{"formula": "amorphous InGaZnO₄ generated with a cooling rate of 270 K/ps", "case": "Zn atom (bonded to 4 O; 3.71 Å from the defect) at an O vacancy (charge 0; the missing O was bonded to 2 In and 1 Zn; nearest metals Zn at 1.7 Å, In at 1.8 Å, In at 2.3 Å, Ga at 3.2 Å and Ga at 3.2 Å)", "xc": "HSE06 on r2SCAN geometries", "remark": "such values missed their lab check; a learned potential made the glass", "⁶⁷Zn quadrupolar coupling constant C_Q [MHz]": 24.6}